Relaxed structures from a DFT study of Se on P's site next to a vacancy of In in InP (F-43m)

They can include metastable forms and reference structures, such as a clean host or a free molecule. Learned potentials proposed many of the starting structures, and made any amorphous part.

A periodic cell (In127P127Se, charge -1, net moment 1 μB), relaxed in HSE06:
255
Lattice="-11.8044 11.8044 11.8044 11.8044 -11.8044 11.8044 11.8044 11.8044 -11.8044" pbc="T T T"
In 11.801 11.801 -11.8
In 11.801 8.856 -8.853
In 8.852 11.802 -8.853
P 7.382 7.377 -7.373
P 13.279 7.381 -7.376
P 10.33 10.331 -7.376
P 7.377 13.279 -7.377
In 11.803 5.904 -5.902
In 8.855 8.856 -5.901
In 5.904 11.802 -5.903
P 7.377 4.425 -4.427
P 13.279 4.427 -4.425
P 4.426 7.377 -4.427
P 10.331 7.38 -4.424
P 7.381 10.332 -4.423
P 4.426 13.279 -4.427
In 11.802 2.949 -2.95
In 5.901 2.95 -2.951
In 2.95 5.904 -2.951
In 8.854 5.903 -2.952
In 14.754 5.906 -2.95
In 5.904 8.854 -2.953
In 11.808 8.864 -2.954
In 8.867 11.816 -2.957
In 5.907 14.758 -2.955
In 2.95 17.708 -2.95
In 17.706 2.952 -2.949
P 1.474 1.475 -1.472
P 7.377 1.473 -1.473
P 19.183 1.476 -1.475
P 4.425 4.425 -1.474
P 10.326 4.425 -1.473
P 16.228 4.427 -1.475
P 7.378 7.378 -1.475
P 13.279 7.381 -1.475
P 4.424 10.327 -1.477
P 10.334 10.336 -1.474
P 7.376 13.277 -1.478
P 4.427 16.232 -1.476
P 1.475 19.183 -1.471
In 5.899 0.002 0.008
In 8.85 2.95 0.006
In 14.754 2.949 0.001
In 2.947 2.953 0.008
In 0.001 5.899 0.007
In 5.904 5.9 0.001
In 11.804 5.904 -0.001
In 2.948 8.852 0
In 8.859 8.858 -0.006
In 5.902 11.805 -0.005
In 2.948 14.757 -0.003
P 1.478 -1.467 1.485
P 7.38 -1.477 1.476
P -1.475 1.475 1.477
P 4.425 1.479 1.484
P 10.329 1.468 1.474
P 16.23 1.472 1.474
P 1.474 4.426 1.484
P 7.371 4.422 1.484
P 13.276 4.425 1.477
P -1.477 7.378 1.476
P 4.424 7.375 1.473
P 10.327 7.378 1.476
P 1.47 10.323 1.478
P 7.38 10.33 1.472
P 4.426 13.282 1.472
P 1.474 16.232 1.476
P -1.477 19.182 1.476
In 5.904 8.851 2.939
In 11.81 8.858 2.944
In 2.947 11.807 2.943
In 8.858 11.808 2.946
In -0.005 14.755 2.949
In 5.903 14.758 2.949
In 5.897 -2.942 2.958
In 2.942 0.02 2.975
In 8.845 0.005 2.958
In 14.756 -0.005 2.953
In -0.002 2.946 2.969
In 11.798 2.95 2.954
In 17.708 2.949 2.951
In 5.882 2.962 2.975
In -2.946 5.898 2.958
In 2.953 5.904 2.965
In 8.852 5.901 2.951
In 14.756 5.903 2.95
In 0.005 8.837 2.964
In -2.952 11.802 2.951
In 2.948 17.709 2.953
P 7.375 -4.424 4.428
P 13.28 -4.429 4.427
P 4.427 -1.464 4.435
P 10.328 -1.477 4.423
P 16.233 -1.48 4.426
P 7.37 1.48 4.433
P 13.277 1.473 4.427
P -1.473 4.432 4.43
P 10.32 4.423 4.433
P 16.23 4.425 4.426
P 1.458 7.35 4.444
P 7.377 7.385 4.426
P 13.278 7.378 4.425
P -1.477 10.324 4.426
P 4.436 10.336 4.414
P 10.332 10.33 4.424
P -4.428 13.279 4.427
P 1.474 13.28 4.425
P 7.379 13.282 4.425
P -1.476 16.233 4.427
P 4.426 16.232 4.427
P 1.487 1.503 4.454
P 4.396 4.42 4.456
In 5.899 -5.898 5.905
In 11.801 -5.901 5.901
In 14.753 -2.951 5.901
In 2.947 -2.939 5.906
In 8.845 -2.942 5.906
In -0.001 0.018 5.902
In 5.875 0.034 5.928
In 11.796 0.002 5.905
In -2.937 2.946 5.901
In 8.828 2.962 5.922
In 14.755 2.95 5.903
In -5.898 5.898 5.905
In 5.92 5.879 5.884
In 11.802 5.9 5.9
In -2.948 8.839 5.902
In 2.938 8.865 5.856
In 8.864 8.851 5.9
In -5.902 11.802 5.9
In -0.001 11.8 5.898
In 5.903 11.81 5.901
In -2.952 14.753 5.9
In 2.949 14.756 5.902
In 2.852 3.044 6.023
In 0.07 5.788 5.981
P -1.475 7.348 7.347
P 7.376 -7.377 7.378
P 13.28 -7.377 7.377
P 4.425 -4.422 7.379
P 10.324 -4.424 7.377
P 1.476 -1.464 7.38
P 7.369 -1.464 7.376
P 13.276 -1.474 7.378
P -1.463 1.489 7.387
P 4.413 1.515 7.39
P 10.32 1.479 7.379
P -4.42 4.426 7.377
P 7.348 4.42 7.407
P 13.278 4.426 7.379
P -7.378 7.377 7.377
P 10.33 7.375 7.38
P -4.427 10.324 7.375
P 1.483 10.323 7.37
P 7.389 10.336 7.367
P -7.378 13.279 7.377
P -1.475 13.276 7.378
P 4.425 13.279 7.379
Se 4.335 7.305 7.469
P 1.621 4.616 7.564
In 0.09 3.022 8.765
In -0.017 8.832 8.805
In 11.806 -8.851 8.855
In 8.851 -5.899 8.856
In 5.897 -2.939 8.857
In 11.797 -2.946 8.856
In 2.947 0.033 8.857
In 8.828 0.02 8.861
In 14.753 0.002 8.853
In 11.795 2.953 8.856
In -2.937 5.901 8.86
In 8.838 5.904 8.851
In -5.902 8.853 8.855
In 5.947 8.865 8.865
In 11.803 8.852 8.855
In -8.854 11.806 8.855
In -2.954 11.799 8.852
In 2.95 11.799 8.854
In 8.861 11.807 8.857
In 5.78 3.044 8.951
P 4.24 4.616 10.184
P 10.328 -7.377 10.33
P 7.375 -4.423 10.328
P 13.275 -4.426 10.329
P 4.424 -1.464 10.327
P 10.318 -1.467 10.325
P 1.478 1.508 10.325
P 7.349 1.503 10.316
P 13.276 1.475 10.329
P -1.47 4.397 10.306
P 10.319 4.426 10.33
P -4.428 7.376 10.328
P 7.36 7.35 10.345
P -7.378 10.33 10.332
P -1.471 10.318 10.32
P 4.434 10.323 10.32
P 10.325 10.323 10.333
P 1.475 13.276 10.329
P 1.386 7.445 10.418
In 3.038 3.021 11.714
In 5.824 5.788 11.734
In 8.854 -8.853 11.809
In 5.901 -5.9 11.805
In 2.953 -2.94 11.8
In 8.852 -2.948 11.807
In 0.019 0.027 11.784
In 5.902 0.018 11.805
In 11.799 -0.003 11.806
In 8.834 2.946 11.805
In -2.944 2.95 11.793
In -0.012 5.835 11.815
In -5.902 5.904 11.807
In 11.796 5.899 11.802
In -2.949 8.846 11.803
In 2.998 8.832 11.821
In 8.839 8.837 11.798
In -8.857 8.858 11.811
In 0.002 11.792 11.801
In 5.905 11.8 11.804
P 7.376 -7.376 13.28
P 4.423 -4.425 13.277
P 1.473 -1.468 13.274
P 7.375 -1.473 13.278
P -1.474 1.476 13.278
P 4.416 1.489 13.267
P 10.326 1.475 13.279
P -4.425 4.424 13.277
P 1.497 4.397 13.274
P 7.374 4.432 13.277
P 4.457 7.349 13.279
P -7.378 7.381 13.284
P -1.473 7.368 13.276
P 1.483 10.318 13.274
P 7.377 10.324 13.28
In 2.956 0.011 14.741
In 5.902 2.946 14.74
In 0.01 2.95 14.747
In 2.944 5.901 14.741
In 8.845 5.898 14.749
In 5.9 -2.949 14.753
In -2.954 5.901 14.757
In 0 8.846 14.752
In 5.902 8.84 14.752
P 7.372 -4.428 16.226
P 4.422 -1.472 16.227
P 1.477 1.473 16.232
P -1.473 4.424 16.228
P 4.426 4.426 16.224
In 2.952 -2.95 17.704
In 0.004 0 17.706
In -2.949 2.954 17.705
In 2.954 2.954 17.701
In 5.899 5.898 17.701
P 1.476 -1.477 19.184
P -1.473 1.477 19.182

A periodic cell (In127P127Se, charge -2), relaxed in r2SCAN:
255
Lattice="-11.8135 11.8135 11.8135 11.8135 -11.8135 11.8135 11.8135 11.8135 -11.8135" pbc="T T T"
In 11.807 11.812 -11.809
In 11.806 8.863 -8.86
P 13.288 7.387 -7.381
P 10.335 10.34 -7.381
P 7.384 13.292 -7.381
In 11.809 5.908 -5.906
In 8.853 8.862 -5.911
P 7.38 4.431 -4.432
P 13.286 4.429 -4.427
P 10.334 7.388 -4.429
P 7.386 10.343 -4.426
P 4.432 13.292 -4.428
In 5.903 2.955 -2.953
In 17.718 2.951 -2.951
In 8.859 5.907 -2.955
In 14.764 5.909 -2.951
In 5.906 8.863 -2.957
In 11.814 8.873 -2.956
In 8.875 11.832 -2.96
In 5.917 14.771 -2.955
In 2.955 17.723 -2.951
P 1.474 1.477 -1.473
P 7.38 1.478 -1.477
P 19.188 1.471 -1.471
P 4.425 4.432 -1.475
P 10.333 4.428 -1.474
P 16.239 4.43 -1.474
P 7.382 7.385 -1.476
P 13.288 7.389 -1.475
P 4.428 10.339 -1.476
P 10.34 10.347 -1.474
P 1.472 13.291 -1.474
P 7.39 13.297 -1.473
P 4.433 16.246 -1.475
P 1.474 19.197 -1.473
In 5.905 0.004 0.008
In 14.76 2.944 -0.001
In 20.668 2.95 0.004
In 2.947 2.957 0.011
In 8.854 2.952 0.007
In 0 5.904 0.011
In 5.905 5.908 0.004
In 11.813 5.908 0
In 2.95 8.862 0.003
In 8.864 8.868 -0.005
In -0.005 11.812 0.006
In 5.912 11.821 -0.005
In 2.952 14.77 -0.001
P 1.477 -1.473 1.481
P 7.382 -1.476 1.48
P -1.479 1.478 1.481
P 4.426 1.48 1.484
P 10.333 1.476 1.479
P 16.24 1.473 1.478
P 1.474 4.432 1.49
P 7.374 4.428 1.485
P 13.287 4.428 1.479
P -1.478 7.384 1.483
P 4.424 7.382 1.479
P 10.336 7.386 1.477
P 1.471 10.332 1.484
P 7.384 10.34 1.476
P 4.429 13.292 1.477
P 1.472 16.243 1.479
In 14.756 -0.012 2.947
In 5.904 8.861 2.949
In 11.817 8.868 2.949
In 8.867 11.823 2.946
In 5.911 14.773 2.949
In 5.904 -2.946 2.961
In 2.943 0.012 2.971
In 8.851 0.006 2.962
In 20.666 -0.004 2.951
In 17.72 2.949 2.953
In -0.006 2.952 2.977
In 5.884 2.965 2.979
In 11.806 2.952 2.959
In -2.945 5.901 2.971
In 2.953 5.911 2.979
In 8.859 5.907 2.953
In 14.767 5.907 2.954
In 0.007 8.842 2.978
In -2.951 11.809 2.961
In 2.949 11.816 2.954
In -0.005 14.763 2.959
In 2.951 17.723 2.954
P 7.382 -4.431 4.43
P 19.189 -4.425 4.425
P 4.43 -1.469 4.438
P 10.333 -1.476 4.43
P 16.243 -1.479 4.426
P 1.485 1.491 4.446
P 7.374 1.481 4.439
P 13.29 1.478 4.433
P -1.467 4.443 4.446
P 10.328 4.428 4.438
P 16.245 4.432 4.432
P -4.426 7.388 4.437
P 7.385 7.391 4.428
P 13.288 7.385 4.431
P -1.477 10.332 4.437
P 4.433 10.341 4.428
P 10.336 10.34 4.429
P 1.47 13.284 4.439
P 7.383 13.292 4.429
P -1.482 16.247 4.43
P 4.428 16.244 4.431
P 4.398 4.417 4.46
P 1.459 7.357 4.459
In 5.903 -5.902 5.909
In 14.76 -2.955 5.896
In 2.946 -2.94 5.912
In 8.852 -2.946 5.909
In -0.006 0.02 5.909
In 5.879 0.031 5.934
In 11.804 0.004 5.907
In 17.719 -0.003 5.902
In -2.937 2.952 5.91
In 8.834 2.965 5.928
In 14.766 2.955 5.91
In -5.896 5.904 5.912
In 5.924 5.883 5.888
In 11.809 5.907 5.908
In -2.927 8.839 5.933
In 2.926 8.88 5.889
In 8.864 8.861 5.909
In -5.903 11.81 5.907
In 0.006 11.791 5.929
In 5.903 11.82 5.909
In -2.954 14.762 5.907
In 2.95 14.764 5.908
In 2.844 3.032 6.02
In 0.073 5.803 6.019
P 7.381 -7.383 7.385
P 13.288 -7.381 7.38
P 4.426 -4.425 7.386
P 10.334 -4.429 7.381
P 16.241 -4.428 7.38
P 1.476 -1.463 7.387
P 7.375 -1.469 7.383
P 13.287 -1.475 7.382
P -1.459 1.498 7.4
P 4.42 1.512 7.392
P 10.328 1.48 7.386
P -4.42 4.433 7.388
P 7.352 4.417 7.414
P 13.287 4.432 7.388
P -7.381 7.385 7.385
P -1.447 7.378 7.392
P 10.334 7.382 7.389
P -4.427 10.334 7.383
P 1.459 10.309 7.414
P 7.384 10.342 7.38
P -1.479 13.286 7.386
P 4.424 13.289 7.389
Se 4.342 7.298 7.472
P 1.65 4.609 7.566
In 0.092 3.049 8.782
In 11.814 -8.856 8.86
In 8.858 -5.904 8.862
In 14.764 -5.904 8.858
In 11.808 -2.951 8.861
In 5.9 -2.94 8.866
In 2.948 0.041 8.865
In 8.841 0.012 8.87
In 14.764 0.002 8.859
In 11.802 2.957 8.866
In -2.917 5.906 8.866
In 8.834 5.911 8.86
In -5.897 8.858 8.867
In 5.923 8.881 8.887
In 11.809 8.862 8.863
In -8.86 11.816 8.862
In -2.948 11.802 8.87
In 2.952 11.789 8.86
In 8.859 11.817 8.864
In 0 14.758 8.866
In 5.792 3.032 8.969
In 0.072 8.751 8.967
P 4.246 4.609 10.164
P 1.644 7.207 10.169
P 10.334 -7.383 10.34
P 7.381 -4.427 10.338
P 13.286 -4.43 10.339
P 4.425 -1.463 10.337
P 10.331 -1.473 10.336
P 1.479 1.515 10.334
P 7.366 1.491 10.327
P -1.443 4.435 10.334
P 10.322 4.431 10.339
P -4.42 7.383 10.338
P -7.383 10.338 10.339
P -1.469 10.326 10.327
P 10.328 10.332 10.342
P 1.473 13.278 10.339
P 7.354 7.358 10.353
P 4.399 10.31 10.354
In 3.031 3.049 11.721
In 5.794 5.804 11.739
In 0.087 5.986 11.725
In 2.845 8.752 11.74
In 5.905 -5.906 11.817
In 8.86 -2.951 11.821
In 2.955 -2.94 11.812
In 0.02 0.034 11.792
In 5.904 0.02 11.819
In -2.923 2.978 11.794
In 8.835 2.951 11.819
In -5.897 5.912 11.813
In 11.802 5.904 11.813
In 8.835 8.843 11.806
In -8.861 8.863 11.818
In -2.937 8.862 11.82
In -0.007 11.792 11.82
In 5.884 11.791 11.807
P 7.383 -7.38 13.294
P 4.428 -4.426 13.292
P 1.473 -1.467 13.286
P 7.38 -1.474 13.292
P -1.474 1.483 13.287
P 4.413 1.498 13.272
P 10.332 1.478 13.292
P -4.424 4.43 13.287
P 1.478 4.436 13.256
P 7.367 4.443 13.28
P -7.382 7.385 13.293
P -1.463 7.371 13.275
P 4.421 7.379 13.259
P 10.33 7.384 13.291
P 1.486 10.326 13.281
P 7.375 10.332 13.29
In 0.019 2.978 14.736
In 5.903 2.952 14.749
In 2.947 5.906 14.729
In 5.879 8.838 14.74
In -0.007 8.862 14.749
In 5.911 -2.952 14.773
In 2.959 0.018 14.752
In -2.943 5.917 14.755
In 8.842 5.901 14.758
P 4.425 -1.471 16.24
P 1.472 1.484 16.236
P 7.38 1.478 16.242
P -1.475 4.43 16.237
P 4.425 4.433 16.232
P 1.475 7.384 16.233
In 2.956 -2.951 17.72
In 0.004 0.007 17.715
In -2.95 2.96 17.715
In 2.955 2.958 17.709
In 0 5.913 17.709
In 5.9 5.904 17.709
P 1.475 -1.475 19.198
P -1.478 1.479 19.197
P 4.428 1.478 19.194

A periodic cell (In127P127Se, charge -2), relaxed in HSE06:
255
Lattice="-11.8044 11.8044 11.8044 11.8044 -11.8044 11.8044 11.8044 11.8044 -11.8044" pbc="T T T"
In 11.807 8.853 -8.854
P 10.329 10.329 -7.377
P 7.377 13.279 -7.375
In 11.806 5.901 -5.902
In 8.848 8.854 -5.901
In 14.749 8.853 -5.903
P 7.375 4.425 -4.428
P 10.329 7.378 -4.426
P 7.38 10.332 -4.423
P 4.427 13.278 -4.426
In 8.851 5.901 -2.951
In 5.896 8.853 -2.957
In 14.753 5.9 -2.949
In 11.798 8.86 -2.945
In 8.845 11.819 -2.936
In 5.902 14.751 -2.934
In 2.966 17.698 -2.942
P 4.426 4.427 -1.478
P 10.329 4.424 -1.477
P 16.237 4.423 -1.482
P 7.377 7.38 -1.476
P 13.278 7.379 -1.474
P 4.427 10.329 -1.477
P 10.33 10.337 -1.47
P 1.478 13.279 -1.477
P 7.39 13.297 -1.458
P 4.439 16.24 -1.466
P 1.481 19.18 -1.475
In 2.954 2.945 -0.003
In 8.857 2.941 0.002
In 14.758 2.947 -0.005
In 5.901 5.902 -0.002
In 11.802 5.902 0.002
In 2.949 8.853 -0.007
In 8.849 8.864 0.002
In 5.902 11.821 -0.004
In 2.973 14.751 -0.004
In 0.009 17.702 0.002
P 19.18 -1.477 1.475
P -1.475 1.474 1.473
P 4.432 1.468 1.472
P 10.329 1.463 1.475
P 16.23 1.472 1.477
P 1.476 4.425 1.473
P 7.379 4.425 1.474
P 13.28 4.423 1.474
P -1.475 7.376 1.474
P 4.427 7.379 1.475
P 10.328 7.381 1.476
P 1.478 10.329 1.477
P 7.379 10.339 1.476
P -1.473 13.279 1.474
P 4.439 13.29 1.485
P 1.487 16.23 1.475
P -1.475 19.18 1.474
In 6.009 14.828 2.847
In 2.949 0.001 2.949
In 14.746 -0.016 2.943
In 20.655 0 2.95
In 11.802 2.941 2.947
In 2.95 5.904 2.95
In 5.906 8.864 2.946
In 2.966 11.813 2.943
In 8.856 11.842 2.948
In 0.009 14.757 2.947
In 8.851 -0.024 2.953
In 5.901 2.948 2.95
In 17.706 2.948 2.951
In -0.003 2.953 2.951
In -2.952 5.902 2.953
In 8.853 5.904 2.951
In 14.754 5.901 2.953
In 0.002 8.853 2.951
In 11.802 8.864 2.955
In -2.951 11.805 2.953
In 2.974 17.708 2.953
P 19.178 -4.427 4.426
P 4.423 -1.473 4.432
P 10.342 -1.503 4.399
P 16.225 -1.481 4.428
P 1.474 1.476 4.428
P 7.38 1.474 4.423
P 13.278 1.47 4.425
P -1.476 4.427 4.43
P 4.426 4.426 4.427
P 10.33 4.425 4.425
P 16.231 4.425 4.428
P -4.427 7.377 4.43
P 1.476 7.377 4.429
P 7.378 7.381 4.426
P 13.28 7.38 4.426
P -1.475 10.328 4.429
P 4.432 10.334 4.428
P 10.328 10.339 4.424
P 1.481 13.281 4.425
P 7.384 13.31 4.42
P -1.475 16.229 4.425
P 4.453 16.216 4.399
P 1.476 19.179 4.424
In 14.728 -2.976 5.878
In 8.878 -2.932 5.921
In -0.006 0.006 5.909
In 5.902 0.005 5.902
In 11.794 -0.023 5.883
In 17.7 -0.006 5.902
In 8.853 2.948 5.902
In 14.753 2.944 5.903
In -2.955 2.953 5.913
In 2.944 2.957 5.909
In -5.899 5.897 5.913
In -0.003 5.906 5.913
In 5.901 5.906 5.903
In 11.806 5.902 5.902
In -2.947 8.849 5.913
In 2.956 8.859 5.902
In 8.858 8.864 5.898
In -5.902 11.798 5.908
In 0.006 11.806 5.903
In 5.926 11.831 5.878
In -2.951 14.753 5.902
In 2.973 14.764 5.883
In 5.882 17.68 5.921
P 10.342 -4.454 7.351
P 4.423 -4.422 7.381
P 16.225 -4.425 7.372
P 1.474 -1.474 7.38
P 7.372 -1.472 7.381
P 13.277 -1.482 7.371
P -1.474 1.48 7.386
P 4.424 1.477 7.38
P 10.332 1.469 7.371
P -4.425 4.427 7.389
P 1.47 4.425 7.386
P 7.377 4.426 7.378
P 13.282 4.428 7.378
P -7.373 7.379 7.383
P -1.477 7.375 7.389
P 4.423 7.375 7.381
P 10.329 7.379 7.377
P -4.429 10.323 7.383
P 1.476 10.328 7.379
P 7.376 10.334 7.372
P -1.477 13.277 7.378
P 4.433 13.282 7.371
P 1.481 16.227 7.372
In 8.851 -5.901 8.83
In 14.746 -5.91 8.838
In 11.795 -2.97 8.83
In 14.751 -0.007 8.846
In 11.807 2.946 8.85
In 5.902 8.859 8.848
In 2.957 11.808 8.847
In 8.861 11.813 8.838
In 0.005 14.752 8.85
In 5.92 14.764 8.83
In 5.902 -2.952 8.859
In 2.941 0.009 8.862
In 8.854 0.001 8.855
In -0.023 2.973 8.886
In 5.895 2.957 8.859
In -2.948 5.899 8.891
In 2.935 5.91 8.869
In 8.854 5.904 8.854
In -5.878 8.828 8.881
In 0.004 8.852 8.871
In 11.81 8.853 8.855
In -8.847 11.797 8.857
In -2.944 11.789 8.862
In -5.903 14.749 8.855
P 10.329 -7.379 10.317
P 7.38 -4.43 10.328
P 13.278 -4.428 10.323
P 4.424 -1.474 10.33
P 10.332 -1.482 10.322
P 1.47 1.48 10.334
P 7.376 1.476 10.33
P 4.418 4.425 10.334
P 10.331 4.425 10.328
P 1.458 7.364 10.346
P 7.375 7.377 10.328
P -7.372 10.322 10.331
P -1.486 10.315 10.339
P 4.425 10.328 10.328
P 10.327 10.329 10.326
P -10.328 13.279 10.326
P -4.426 13.274 10.33
P 1.476 13.277 10.328
P 7.379 13.28 10.323
P -1.481 4.431 10.364
P -4.42 7.371 10.36
In 8.857 -8.852 11.794
In 5.901 -5.903 11.802
In 11.802 -5.907 11.794
In 8.853 -2.951 11.802
In 2.944 -2.944 11.81
In -0.023 0.032 11.827
In 5.895 0.006 11.81
In 11.807 -0.004 11.799
In 2.918 2.973 11.827
In 8.852 2.953 11.806
In 5.89 5.906 11.807
In -8.831 8.834 11.814
In 2.933 8.852 11.8
In 8.853 8.853 11.802
In -11.8 11.8 11.801
In -5.884 11.781 11.814
In 0.003 11.782 11.8
In 5.901 11.806 11.798
In -3.031 3.042 11.895
In -5.795 5.798 11.877
In -0.091 5.981 11.895
In -2.848 8.746 11.877
P 7.379 -7.38 13.278
P 4.426 -4.427 13.279
P 1.47 -1.467 13.278
P 7.377 -1.475 13.28
P -1.481 1.511 13.284
P 4.418 1.48 13.278
P 1.44 4.431 13.284
P 7.373 4.427 13.28
P -7.352 7.35 13.266
P 4.415 7.375 13.281
P -10.323 10.322 13.276
P -4.4 10.302 13.266
P 1.465 10.315 13.29
P -4.255 4.594 13.448
P -1.644 7.206 13.448
In -0.073 8.746 14.651
In -5.922 8.872 14.73
In 5.901 -2.95 14.76
In 2.935 0.015 14.764
In -0.091 3.041 14.835
In 5.89 2.953 14.759
In 2.913 5.899 14.752
In 8.851 5.902 14.755
In 5.89 8.849 14.75
P -1.644 4.594 16.059
Se -4.345 7.295 16.149
P 4.423 -1.472 16.228
P 1.458 1.492 16.218
P 7.374 1.475 16.231
P 4.415 4.427 16.229
P 1.444 7.371 16.224
In -2.848 3.023 17.599
In -0.073 5.798 17.599
In 2.956 -2.952 17.712
In 0.004 0.017 17.706
In 2.933 2.946 17.706
In 5.89 5.897 17.702
P 1.476 -1.475 19.181
P -1.486 1.485 19.169
P 4.425 1.474 19.181
P -4.4 4.412 19.155
P 1.465 4.436 19.169
In 0.004 2.947 20.635
